Computed values

CH3CH(CH3)OH* → CH3CH(CH2)OH* + H* on acac-precovered Ru(0001) (2.5 acac/nm²), 1.59 nm² cell, acac: acetylacetonate | harmonic transition-state theory on RPBE//rev-vdW-DF2 (remark: any barrier to entering the layer is left out; may be too fast, as any rise to the separated fragments isn't counted) | log10 of the reaction probability per collision from the gas (300 °C, if the layer doesn't block it): -15.4